Computed values

Within RPBE//rev-vdW-DF2, RuH₂(PF₃)₄(ads) → RuH₂(PF₃)₃(ads) + PF₃(ads) on O-covered Ru(0001), initial O coverage 7.5 atoms nm⁻² (1.59 nm² cell) (remark: an earlier saddle may be higher; further bonds break past the saddle) is found to have a transition-state level on the energy profile, with the gas-phase reactant as zero of 1.73 eV.